Formula  Case  Functional  Remark  Result
amorphous SiO₂ bearing 4.1 silicon-bound CH₃ groups per square nanometer  C atom (in C11H20O2; bonded to 2 C and O) of reacted 2,2,6,6-tetramethyl-3,5-heptanedione (enol) (turned into C12H23O2 (with CH3 from the slab, on Si)), coverage 0.34 per nm²  HSE06 ΔSCF on r2SCAN+rVV10 geometries  not checked against measurements; one small patch, and a learned potential made the glass; other products may be lower  core-level C 1s binding-energy shift (relative to C bonded to O and 2 C in gaseous Hthd, 1.32, 1.37 and 1.51 Å from its heavy neighbours) -1.72 eV
amorphous Al₂O₃ bearing 7.2 fluorine atoms per square nanometer  surface Al atom (bonded to F and 4 O, and to P of the adsorbate; 1.8 Å below the adsorbate-free surface's top heavy atom) beside intact adsorbed PH3, coverage 0.90 per nm²  PBEsol ΔSCF on r2SCAN+rVV10 geometries  its lab check passed, but had no case like this; one small patch, and a learned potential made the glass; the surface is metastable, as it has a lower form; its calibration, in a metal, may not carry over  Al 2p3/2 core-level binding energy (CLBE, from the surface's pre-adsorption vacuum level, aligned to one measured peak) 81.42 eV
a stack of Al2O3 on As-terminated In0.5Ga0.5As(001)  interface 2, the lower As-terminated (001) face of In0.5Ga0.5As against Al2O3  TASK  one small model of the interface; the alloy is an ordered stand-in; the same calculation in HSE06 missed its lab check  energy by which the VBM of amorphous Al₂O₃ lies below the VBM of In₀.₅Ga₀.₅As 3.31 eV; height of the amorphous Al₂O₃ conduction band edge above that of In₀.₅Ga₀.₅As 1.98 eV
transition state of the gas-phase abstraction Ir(MeCp)(chd) + OH → Ir(cyclo[C(CH2)CHCHCHCH])(chd) + H2O  doublet path; chd: 1,3-cyclohexadiene  ωB97X-D3(BJ)  -  absolute value of the imaginary frequency 305 cm^-1; Hirshfeld charge of the first reactant fragment 0.08 e; net spin population on the first reactant fragment 0.28